## alpha-quartz GeO<sub>2</sub> [P3<sub>1</sub>21, No. 152], (Si<sub>Ge</sub>–Si<sub>Ge</sub>) defect complex, charge 0, C1 symmetry, local vibrational mode: the 2nd highest of 16
HSE06 at r2SCAN's lattice results
remark: its lab check passed, but had no case like this
harmonic wavenumber: 1066 cm-1

## HfO<sub>2</sub> [Pca2<sub>1</sub>, No. 29], (Si<sub>Hf</sub>–C<sub>O</sub>) defect complex, charge +2, at a 4-fold site of O, C1 symmetry, local vibrational mode: the 3rd highest of 3, shared by the defect's C and Si
r2SCAN results
remark: its lab check passed, but had no case like this; the structure may be metastable in r2SCAN
harmonic wavenumber: 841 cm-1
harmonic wavenumber (96-site cell, one k-point): 844 cm-1
harmonic wavenumber (¹³C in place of ¹²C at the defect's C): 830 cm-1
harmonic wavenumber (³⁰Si in place of ²⁸Si at the defect's Si): 838 cm-1
harmonic wavenumber (¹⁸O in place of ¹⁶O at an O 1.46 Å from the defect's C): 831 cm-1

## bare Ir(111), band of the C-C stretch of CH bonded to two C and Ru (the lower in wavenumber of 2 such; one mode per cell) at the reacting site after the step RuCp2 → Ru(C5H5)* + C5H5*, 1.0 nm² cell
r2SCAN+rVV10 results
remark: such values missed their lab check in r2SCAN+rVV10; the product may have lower forms
harmonic wavenumber: 1128 cm-1
harmonic wavenumber with D in place of H: 1071 cm-1

## 3C-SiC [F-43m], interstitial C, 3C polytype, charge 0, D2d symmetry, local vibrational mode: the 2nd highest of 2, 2-fold degenerate
r2SCAN results
remark: the ground state's spin is unsure
harmonic wavenumber: 1040 cm-1
harmonic wavenumber (¹³C in place of ¹²C at the defect's C): 1024 cm-1

## molybdenite (MoS<sub>2</sub>) [P6<sub>3</sub>/mmc, No. 194], (O<sub>S</sub>–F<sub>S</sub>) defect complex, 2H polytype, at the measured lattice, charge +1, C3v symmetry, local vibrational mode: the highest of 3, shared by the defect's F and O
RPBE results
harmonic wavenumber: 538 cm-1

## α-cristobalite SiO2(101) with 4.9 single silanols per nm², band of the C-C stretch of CH bonded to two C and Ru (mixed with the bend of CH bonded to two C and Ru; the higher in wavenumber of 2 such; 2 modes per cell) at the reacting site after the step O-H* + RuCpEt(CO)2 → O-Ru(C5H5)(CO)2* + C2H6, 1.6 nm² cell
r2SCAN+rVV10 results
remark: such values missed their lab check in r2SCAN+rVV10; the product may have lower forms
harmonic wavenumber (intensity-weighted mean): 1377 cm-1
harmonic wavenumber with D in place of H: 1335 cm-1

## zinc-blende SiGe [F-43m], P on Ge's site next to interstitial O, an ordered alloy, charge -1, C2v symmetry, local vibrational mode: the 3rd highest of 8
RPBE at r2SCAN's lattice results
harmonic wavenumber (64-site cell, one k-point): 460 cm-1

## β-Si<sub>3</sub>N<sub>4</sub>(0001) with 6.0 NH<sub>2</sub>/nm² and 6.0 NH/nm², band of the bend of NH bonded to Hf and Si (one mode per cell) at the reacting site after the step N-Hf(NH2)(NEtMe)2* + NH3 → N-Hf(NH2)2(NEtMe)* + HNEtMe (earlier: Hf(NEtMe)4 binds at N-H and loses NEtMe as HNEtMe, then NH3 replaces the grafted group's NEtMe with NH2, releasing HNEtMe), computational cell 1.5 nm² in area
PBEsol results
remark: such values missed their lab check in r2SCAN+rVV10; the product may have lower forms
harmonic wavenumber: 953 cm-1

## amorphous InGaZnO<sub>4</sub> with a surface OH density of 6.9 nm⁻², loss peak (mostly the O-H stretch of OH bonded to Ga) in the infrared difference spectrum (after less before, reacting groups only, field normal to the surface, 20 cm-1 line width) of the step O-SnMe3* + H2O → O-SnMe2(OH)* + CH4 (earlier: SnMe4 binds at O-H and loses Me as CH4), computational cell 1.2 nm² in area
r2SCAN+rVV10 results
remark: such values missed their lab check in r2SCAN+rVV10; one small patch, and a learned potential made the glass; the product may have lower forms
harmonic wavenumber: 3814 cm-1

## Ge, (H<sub>i</sub>–S<sub>Ge</sub>) defect complex, at the measured lattice, charge +1, C3v symmetry, local vibrational mode: the 2nd highest of 3, a bend or wag of H across its bond to Ge, 2-fold degenerate
RPBE results
remark: the cell may be too small
harmonic wavenumber (64-site cell, one k-point): 522 cm-1

## Ru(0001) surface with a (2×2) overlayer of O in hcp hollows at 0.25 ML coverage, band of the antisymmetric deformation of CH3 bonded to In (mixed with the antisymmetric deformation of CH3 bonded to Ru; 4 modes per cell) at the reacting site after the step InMe3 → InMe2* + Me*, computational cell 1.0 nm² in area
rev-vdW-DF2 results
remark: such values missed their lab check in r2SCAN+rVV10; the product may have lower forms
harmonic wavenumber (intensity-weighted mean): 1392 cm-1

## clean Si0.25Ge0.75(001)-2×1, band of the bend of SiH bonded to two Ge and Si (the higher in wavenumber of 2 such; one mode per cell) at the reacting site after the step BH3(g) → BH2* + H* (at the two atoms of one dimer (bare Si and bare Si)), 2.5 nm² cell
rev-vdW-DF2 results
remark: the product may have lower forms
harmonic wavenumber: 583 cm-1

## otherwise H-terminated Si(110), band of the symmetric C-H stretch of CH3 bonded to Ga (mixed with the symmetric C-H stretch of CH3 bonded to Si; 2 modes per cell) at the reacting site after the step Ga(CH3)3(g) → Ga(CH3)2* + CH3* (at two bonded surface atoms (bare Si and bare Si)), computational cell 1.3 nm² in area
PBEsol results
remark: the product may have lower forms
harmonic wavenumber (intensity-weighted mean): 2947 cm-1

## GaN, (P<sub>N</sub>–As<sub>N</sub>) defect complex, charge 0, C1 symmetry, local vibrational mode: the 2nd highest of 3, in a phonon gap
RPBE at r2SCAN's lattice results
remark: its lab check passed, but had no case like this
harmonic wavenumber: 475 cm-1

## bare MgO(100), band of the C-H stretch of CH3 bonded to N (the 3rd highest in wavenumber of 3 such; 2 modes per cell) at the reacting site after the step SiMe3(NMe2) → SiMe3* + NMe2*, 1.4 nm² cell
rev-vdW-DF2 results
remark: such values missed their lab check in r2SCAN+rVV10; the product may have lower forms
harmonic wavenumber (intensity-weighted mean): 2629 cm-1

## H-terminated diamond(111) (one H per surface C atom), band of the torsion of CH3 bonded to N (the higher in wavenumber of 2 such; 3 modes per cell) at the reacting site after the step C-H* + Hf(NMe2)4 → C-Hf(NMe2)3* + HNMe2, computational cell 0.9 nm² in area
r2SCAN+rVV10 results
remark: the product may have lower forms
harmonic wavenumber (intensity-weighted mean): 373 cm-1
harmonic wavenumber with D in place of H: 299 cm-1

## GaAs, (Sn<sub>Ga</sub>–C<sub>As</sub>) defect complex, charge 0, C3v symmetry, local vibrational mode: the highest of 2, 2-fold degenerate
r2SCAN results
harmonic wavenumber: 555 cm-1
harmonic wavenumber (64-site cell, one k-point): 562 cm-1
harmonic wavenumber (¹³C in place of ¹²C at the defect's C): 535 cm-1

## α-Al2O3 [R-3c], C on Al's site next to C on O's site, charge 0, C1 symmetry, local vibrational mode: the 2nd highest of 3
PBEsol at r2SCAN's lattice results
remark: its lab check passed, but had no case like this
harmonic wavenumber: 1088 cm-1

## HfZrO4 [Pc], C on O's site next to Y on Hf's site, polar orthorhombic phase, Hf and Zr in alternate (001) planes, charge -1, at a 4-fold site of O, C1 symmetry, local vibrational mode: the only one, an asymmetric Zr-C-Hf stretch
PBEsol at r2SCAN's lattice results
remark: its lab check passed, but had no case like this
harmonic wavenumber: 824 cm-1

## HfSiO4 [I41/amd], Al on Si's site next to a vacancy of O, charge +1, Cs symmetry, local vibrational mode: the highest of 2, in a phonon gap
HSE06 at r2SCAN's lattice results
remark: its lab check passed, but had no case like this
harmonic wavenumber: 848 cm-1

## wurtzite ZnO [P63mc], N on O's site next to a vacancy of O, charge +1, Cs symmetry, local vibrational mode: the highest of 3 found about its light atoms
HSE06 at r2SCAN's lattice results
remark: its lab check passed, but had no case like this
harmonic wavenumber: 717 cm-1

## AlN, (Ga<sub>Al</sub>–B<sub>Al</sub>) defect complex, charge +1, C1 symmetry, local vibrational mode: the 2nd highest of 2
r2SCAN results
harmonic wavenumber: 954 cm-1
harmonic wavenumber (¹⁰B in place of ¹¹B at the defect's B): 982 cm-1

## monoclinic ZrO<sub>2</sub> [P2<sub>1</sub>/c, No. 14], (Si<sub>Zr</sub>–Ge<sub>Zr</sub>) defect complex, charge -2, C1 symmetry, local vibrational mode: the 3rd highest of 3, mainly a stretch of O-Si
r2SCAN results
remark: its lab check passed, but had no case like this; the structure may be metastable in r2SCAN
harmonic wavenumber: 866 cm-1
harmonic wavenumber (³⁰Si in place of ²⁸Si at the defect's Si): 860 cm-1
harmonic wavenumber (¹⁸O in place of ¹⁶O at an O 1.65 Å from the defect's Si): 836 cm-1

## InP, (S<sub>P</sub>–P<sub>In</sub>) defect complex, charge +1, C3v symmetry, local vibrational mode: the 5th highest of 6 found about its light atoms, shared by the defect's P and S, in a phonon gap
r2SCAN results
remark: its lab check passed, but had no case like this; further local modes may be missing
harmonic wavenumber: 221 cm-1
harmonic wavenumber (³⁴S in place of ³²S at the defect's S): 220 cm-1

## 2H-WSe2 [P63/mmc], N on Se's site next to O on Se's site, 2H polytype, at the measured lattice, charge -1, C3v symmetry, local vibrational mode: the 3rd highest of 5, shared by the defect's N and O
RPBE results
harmonic wavenumber: 493 cm-1

## clean InAs(110), band of the As-Si stretch of Si bonded to As and three C (one mode per cell) at the reacting site after the step SiMe3(NMe2) → SiMe3* + NMe2*, computational cell 1.6 nm² in area
PBEsol results
remark: the product may have lower forms
harmonic wavenumber: 330 cm-1

## bare (111)-oriented Al, gain peak (mostly the antisymmetric C-H stretch of CH3 bonded to C; the lower in wavenumber of 2 such) in the infrared difference spectrum (after less before, reacting groups only, field normal to the surface, 20 cm-1 line width) of the step Ru(dmbd)(CO)3 → Ru(dmbd)(CO)2* + CO* (dmbd = 2,3-dimethylbutadiene), computational cell 1.1 nm² in area
r2SCAN+rVV10 results
remark: such values missed their lab check in r2SCAN+rVV10; the product may have lower forms
harmonic wavenumber: 3058 cm-1

## GaP, (Si<sub>Ga</sub>–N<sub>P</sub>) defect complex, charge 0, C3v symmetry, local vibrational mode: the highest of 2, shared by the defect's N and Si
HSE06 at r2SCAN's lattice results
harmonic wavenumber (64-site cell, one k-point): 565 cm-1

## CuAu-I ordered InGaAs2 [P-4m2], vacancy of Ga next to interstitial H, In and Ga in alternate (001) planes (the real alloy is mostly random), charge -2, Cs symmetry, local vibrational mode: the 2nd highest of 3, a bend or wag of H across its bond to As
PBEsol at r2SCAN's lattice results
harmonic wavenumber (64-site cell, one k-point): 523 cm-1

## bare Mo(110), band of the In-C stretch of CH3 bonded to In (one mode per cell) at the reacting site after the step InMe3 → InMe2* + Me*, 1.1 nm² cell
PBEsol results
remark: such values missed their lab check in r2SCAN+rVV10; the product may have lower forms
harmonic wavenumber: 485 cm-1

## cubic Y<sub>2</sub>O<sub>3</sub> [Ia-3, No. 206], (H<sub>i</sub>–Ge<sub>Y</sub>) defect complex, charge 0, C1 symmetry, local vibrational mode: the 3rd highest of 3, a bend or wag of H across its bond to O
PBEsol at r2SCAN's lattice results
harmonic wavenumber: 704 cm-1

## bare W(110), band of the C-C stretch of CH bonded to two C and W (mixed with the bend of CH bonded to two C and W; bend of CH bonded to two C and two W; the 3rd highest in wavenumber of 3 such; one mode per cell) at the reacting site after the step aniline → NHPh* + H* (aniline dissociates at a bond to H), 1.1 nm² cell
PBEsol results
remark: such values missed their lab check in r2SCAN+rVV10; the product may have lower forms
harmonic wavenumber: 876 cm-1